DFT (r2SCAN) gives wittichenite BiCu3S3 a splitting of the top two valence bands of 0.09 eV. DFT (r2SCAN) gives La2Pd4InSn3 (space group P-4m2) a resistivity–mean free path product along the worst axis of 23.3 ×10⁻¹⁶ Ω m². r2SCAN shifted to the HSE06 gap gives Pb2CuUS5 (space group Cmc21) a refractive index n (λ → ∞) of 2.99, an electronic dielectric constant of 8.92, a real part of the complex refractive index at 589 nm of 3.50, a static electronic birefringence of 0.247, a birefringence at a wavelength of 589 nm of 0.431 and a photon energy at which the direct absorption coefficient reaches 1 μm⁻¹ of 1.56 eV. DFT (r2SCAN) gives Ca2MgRh2Sn3 (space group Cm) an elastic constant C46 of 2.1 GPa. DFT (r2SCAN) predicts that MgPd2Si2 (space group Fmmm) has a Mg-site Vzz of 0.36 ×10²¹ V/m², a ηQ(Mg) of 0.88, an unsigned quadrupole coupling constant (QCC) of Mg of 1.71 MHz, a highest Mg NQR frequency of 0.461 MHz, a Pd-site Vzz of -3.09 ×10²¹ V/m² and a ηQ(Pd) of 0.01. r2SCAN shifted to the HSE06 gap predicts that Mg2GaNbN4 (space group Pmn21) has a refractive index n (λ → ∞) of 2.29, an electronic dielectric constant of 5.24, a real part of the complex refractive index at 589 nm of 2.37, a static electronic birefringence of 0.076, a birefringence at a wavelength of 589 nm of 0.090 and an Abbe value of 23. DFT (r2SCAN) gives AgTeSe2 (space group I4/mmm) a spectral reflectance R(λ) at 450 nm of 81 %, a spectral reflectance R(λ) at 550 nm of 89 %, a spectral reflectance R(λ) at 633 nm of 91 % and a spectral reflectance R(λ) at 650 nm of 91 %. hybrid DFT (HSE06) predicts that Sr2BiFeO6 (space group Fm-3m) has a computed energy band gap of 1.47 eV. r2SCAN+rVV10 predicts that C10H11AuIN3 (space group P-1) has an enthalpy of formation of -0.01 eV per atom. DFT (r2SCAN) predicts that PuAgCd (space group P-6m2) has a computed energy band gap of 0.00 eV. DFT (r2SCAN) predicts that Pd3Pt4Al2 (space group C2/m) has a real part of the dielectric function at 633 nm of -8.8 and an imaginary part of the dielectric constant at a wavelength of 633 nm of 28. DFT (r2SCAN) predicts that Na4DyPu3S8 (space group R-3m) has a density of states effective mass for electrons of 17 m0, an effective density of states at the conduction band edge at 300 K of 1.7e+21 cm^-3, a ΔE to next CB (same spin) of 0.00 eV, an absolute energy difference between the majority- and minority-spin conduction band edges of 0.84 eV, an effective mass (holes) of 48 m0 and a valence-band density-of-states effective mass of 16 m0.